{"formula": "SnO2", "case": "ultrathin sheet, +2% in-plane uniaxial strain perpendicular to the shortest lattice vector", "xc": "PET-OMat-S (machine-learned potential)", "energy relative to the unstrained cell [meV/atom]": 4.155, "uniaxial stress, positive in tension [N/m]": 2.185}
{"formula": "ZrPtSi", "sg": "F-43m, no. 216", "case": "-1.5% biaxial strain in (001), no Poisson relaxation", "xc": "DFT (PBE)", "energy relative to the unstrained cell [meV/atom]": 10.06, "mean in-plane stress, positive in tension [GPa]": -5.525}